Calculated properties

an interfacial Ge dangling bond (Si₂Ge back-bonds) at SiO2 on unstrained Si0.5Ge0.5(001) (1.4 Å into the Si0.5Ge0.5 from interface 1, total charge 0, reaction: Ge-Cl + H2O → Ge-OH + HCl) was studied in HISS + transition-state theory with a kT/h prefactor (remark: one path at one site in one model; more than one step, with one saddle converged; not checked against measurements), where its log10 of the ZPE-corrected forward rate constant in s⁻¹ at 125 °C equals 3.6 and its log10 of the ZPE-corrected forward rate constant in s⁻¹ at 400 °C equals 7.6.